Within PBEsol, CF5Y3 (P-62m, #189) (6 GPa) (remark: doubtful) is found to have a directionally averaged hole effective mass (harmonic mean) of 0.559 m0. Within LDA, anhydrite II (calcium sulphate) (+0.8% [100] uniaxial strain) is found to have a directionally averaged hole effective mass (harmonic mean) of 3.372 m0, a strain energy per atom of 0.347 meV atom⁻¹ and an applied uniaxial stress (σ > 0 for tension) of 1.023 GPa. Within PBEsol, Ge2Mg3O7 (Cmc21, #36) is found to have a directionally averaged hole effective mass (harmonic mean) of 3.917 m0. Within LDA (VWN), cubic perovskite calcium tin oxide (remark: doubtful) is found to have a directionally averaged hole effective mass (harmonic mean) of 1.010 m0.